Simulation summary

cubic TiN(100)/hexagonal InN(112̄0) Schottky contact / r2SCAN+rVV10 with HSE06 band edges (remark: this method failed a lab check: a barrier's change between two metals on one substrate) / n-type SBH: -0.809 eV / p-type SBH: 1.49 eV
hexagonal Dy(101̄0)/cubic GaAs(100) Schottky contact / r2SCAN+rVV10 with HSE06 band edges (remark: this method failed a lab check: a barrier's change between two metals on one substrate; 4f levels left out) / n-type SBH: 0.697 eV / p-type SBH: 0.608 eV; vs observed: Dy on GaAs: Schottky barrier for electrons = 0.85 eV (single crystal, (100) face, n-type, I-V)
fcc Cu(110)/orthorhombic Ba₃P₄(100) Schottky contact / r2SCAN+rVV10 with HSE06 band edges (remark: this method failed a lab check: a barrier's change between two metals on one substrate) / n-type SBH: 0.303 eV / p-type SBH: 0.768 eV
3C-Ag(111)/trigonal CaO₂H₂(0001) Schottky contact / r2SCAN+rVV10 with HSE06 band edges (remark: this method failed a lab check: a barrier's change between two metals on one substrate) / n-type SBH: 3.60 eV / p-type SBH: 2.54 eV
3C-Ag(110)/cubic GaAs(110) Schottky contact / r2SCAN+rVV10 with HSE06 band edges (remark: this method failed a lab check: a barrier's change between two metals on one substrate) / n-type SBH: 0.777 eV / p-type SBH: 0.529 eV; vs observed: Ag on GaAs: Schottky barrier for electrons = 0.88 eV (n-type, HCl:H2O cleaned, as-deposited contact, current-voltage), Schottky barrier for holes = 0.63 eV (300 K, typical value, clean interface, zero field)
Si-terminated La₂SiO₅(010)/In(101) interface / r2SCAN+rVV10 with HSE06 band edges / n-type SBH: 1.94 eV
orthorhombic Cu₃Sn(100)/TiO₂(101) [I4₁/amd] Schottky contact / r2SCAN+rVV10 with HSE06 band edges (remark: this method failed a lab check: a barrier's change between two metals on one substrate) / n-type SBH: 0.206 eV / p-type SBH: 3.39 eV
face-centered cubic Au(111)/orthorhombic GdAlO₃(110) Schottky contact / r2SCAN+rVV10 with HSE06 band edges (remark: this method failed a lab check: a barrier's change between two metals on one substrate; 4f levels left out) / n-type SBH: 3.39 eV / p-type SBH: 3.44 eV
PdBi₂/monolayer HfS₂ / r2SCAN+rVV10 with HSE06 band edges (remark: this method failed a lab check: a barrier's change between two contacts, against spectra) / n-type SBH: 0.239 eV / p-type SBH: 1.81 eV
cubic TbHg(111)/orthorhombic OsAs₂(010) Schottky contact / r2SCAN+rVV10 with HSE06 band edges (remark: this method failed a lab check: a barrier's change between two metals on one substrate; 4f levels left out) / n-type SBH: 0.317 eV / p-type SBH: 0.937 eV
face-centered cubic Au(111)/rhombohedral RbSmSe₂(0001) Schottky contact / r2SCAN+rVV10 with HSE06 band edges (remark: this method failed a lab check: a barrier's change between two metals on one substrate; 4f levels left out) / n-type SBH: 2.48 eV / p-type SBH: 0.0342 eV
Ta(111)/monolayer MoSSe (Se side down) / r2SCAN+rVV10 with HSE06 band edges (remark: the sheet didn't stay whole; this method failed a lab check: a barrier's change between two contacts, against spectra) / n-type SBH: 0.853 eV / p-type SBH: 1.09 eV
TiSi₂ contact on Ge(111) / r2SCAN with HSE06 band edges / n-type SBH: 0.611 eV / p-type SBH: 0.0413 eV
P4/nmm HfSiS(001) on P-4m2 AlInP2(100) [zincblende (110)], fit 2 / r2SCAN+rVV10 with HSE06 band edges (remark: this method failed a lab check: a barrier's change between two metals on one substrate) / n-type SBH: 1.25 eV / p-type SBH: 0.935 eV
Be contact on CdSe(101̄0) / r2SCAN with HSE06 band edges (remark: this method failed a lab check: a barrier's change between two contacts on one III–V crystal; this method failed a lab check: a barrier's change between two nitrides or other such compounds on Si or Ge) / n-type SBH: -0.216 eV / p-type SBH: 1.63 eV
hexagonal Nb₃Te₄(101̄0)/orthorhombic ScAlO₃(001) Schottky contact / r2SCAN+rVV10 with HSE06 band edges (remark: this method failed a lab check: a barrier's change between two metals on one substrate) / n-type SBH: 1.92 eV / p-type SBH: 4.61 eV